Q: What does HSE give for the (11-20) surface of Sc2InS (R-3m) (3.5 Å film)?
A: The work function Φ is 3.48 eV.

Task: estimate the GGA-PBEsol result for the Ca5PdAu4 (110) surface (P4/mmm) (thickness t = 5.0 Å).
Answer: work function Φ 2.65 eV

Q: What does rVV10 give for the ZrNb2C2 (100) surface (Immm) (thickness t = 9.7 Å)?
A: The work function Φ is 3.72 eV.

Task: estimate the GGA-PBEsol result for the NpIrSn (10-10) surface (P-62m) (thickness t = 6.3 Å).
Answer: work function Φ 3.25 eV

Task: estimate the GGA-PBEsol result for the PdAuAgIn (100) surface (I-4m2) (thickness t = 4.2 Å).
Answer: work function Φ 4.54 eV

Task: estimate the r²SCAN result for the (11-20) surface of Sc3Zn2Ga (P-3m1) (4.7 Å film).
Answer: work function Φ 3.68 eV

Q: What does HSE give for the (001) surface of ZrNiSi2 (Cmcm) (5.7 Å film)?
A: The work function Φ is 4.53 eV.

Task: estimate the HSE result for a two-dimensional structure of Mo2SeTe3 (remark: doubtful).
Answer: work function Φ 4.35 eV

Q: What does r2SCAN+rVV10 give for the CoAg (10-10) surface (P-3m1) (thickness t = 7.0 Å)?
A: The work function Φ is 4.65 eV.

Q: What does GGA-PBEsol give for the VMoP2 (10-10) surface (P-3m1) (thickness t = 8.1 Å)?
A: The work function Φ is 4.77 eV.

Q: What does GGA-PBEsol give for the TiMnFeCo (110) surface (F-43m) (thickness t = 4.0 Å) (remark: doubtful)?
A: The work function Φ is 4.37 eV.

Task: estimate the GGA-PBEsol result for a thin film exposing the (110) face of Ni2CuSb (approx. thickness 10 Å, Ag instead of the outermost Cu).
Answer: work function Φ 4.60 eV

Q: What does r²SCAN give for neutral antisite arsenic on the selenium sublattice (next to 3 As and 3 Bi) in a sheet of BiAsSe3 (supercell of 45 atoms)?
A: The work function Φ is 5.83 eV.

Q: What does GGA-PBEsol give for the HgCd2 (001) surface (I4/mmm) (thickness t = 17.3 Å)?
A: The work function Φ is 3.79 eV.

Q: What does r²SCAN give for the LaRu2Sb2 (101) surface (I4/mmm) (thickness t = 4.1 Å)?
A: The work function Φ is 4.51 eV.

Q: What does r²SCAN give for a thin film exposing the (010) face of Co2Ge3 (approx. thickness 10 Å, Al instead of the outermost Ge)?
A: The work function Φ is 4.55 eV.

Q: What does MS-PBEl give for the Ni2GaSi (110) surface (P4/mmm) (thickness t = 3.9 Å)?
A: The work function Φ is 4.81 eV.

Task: estimate the HSE result for the NbW4Mo (11-20) surface (P3m1) (thickness t = 4.5 Å).
Answer: work function Φ 4.61 eV

Q: What does GGA-PBEsol give for a neutral manganese-site vacancy in a sheet of MnAsSe4 (supercell of 36 atoms)?
A: The work function Φ is 5.46 eV.

Task: estimate the optB88-vdW result for a thin film exposing the (110) face of Sr2PdCuAs4 (with a thickness of about 8 Å, orientation given in the ordered crystal's own axes).
Answer: work function Φ 3.93 eV

Q: What does HSE12 give for the Sr3Al2Ge4 (110) surface (C2/m) (thickness t = 11.8 Å) (remark: doubtful: the differences between the cells may be largely numerical noise or rounding)?
A: The work function Φ is 3.07 eV.

Q: What does GGA-PBEsol give for the Zr3CoGe2 (100) surface (Pnma) (thickness t = 5.3 Å)?
A: The work function Φ is 4.07 eV.

Task: estimate the HSE result for the CsCl-type YAl (110) surface (thickness t = 10.1 Å) (remark: doubtful).
Answer: work function Φ 3.27 eV

Q: What does GGA-PBEsol give for the (100) surface of BaSrCa2Sb2O (I4mm) (12.0 Å film)?
A: The work function Φ is 2.97 eV.

Task: estimate the r²SCAN result for the WMo (111) surface (Fd-3m) (thickness t = 14.5 Å).
Answer: work function Φ 4.21 eV

Task: estimate the r2SCAN+rVV10 result for the (10-10) surface of Zr3Ni4Si2 (P-62m) (10.9 Å film).
Answer: work function Φ 3.89 eV

Q: What does HISS give for the Y5PdIn4 (110) surface (P4/mmm) (thickness t = 9.9 Å)?
A: The work function Φ is 3.45 eV.

Task: estimate the r2SCAN+D3(BJ)-ATM+SOC result for the (10-10) surface of Ti6AuAs2 (P-62m) (12.1 Å film).
Answer: work function Φ 4.05 eV

Task: estimate the v2-sregTM result for the Ca2AgIn (110) surface (Fm-3m) (thickness t = 7.9 Å).
Answer: work function Φ 3.39 eV

Task: estimate the r²SCAN result for the Ti2HfMoC4 (010) surface (C2/m) (thickness t = 4.6 Å).
Answer: work function Φ 3.95 eV

Q: What does r2SCAN+D3(BJ)-ATM+SOC give for the (001) surface of Sc3Se (Cmcm) (8.5 Å film)?
A: The work function Φ is 3.14 eV.

Task: estimate the vdW-DF result for the ScPt2Zn (110) surface (P4/mmm) (thickness t = 7.0 Å).
Answer: work function Φ 4.15 eV